When La substituting for Hf at the (011) twin boundary in monoclinic HfO2 (most stable site, charge -1, one solute atom per 1.13 nm²) is calculated with r²SCAN (remark: no finite-size charge correction; the two grains differ in potential), the solute-to-nearest-O distance for the La solute is 2.29 angstrom, the q_Bader of the La solute is 2.13 e and the volume of the Voronoi polyhedron around the La solute is 13.0 Å³.